Within hybrid DFT (HSE06), K4LiAg3Ti2S8 in P1 (remark: doubtful: it includes the strain energy of another functional's geometry) is found to have an energy of mixing from K2Ag2TiS4 and K2Li2TiS4 in the P1 structure of -5.967 meV/atom.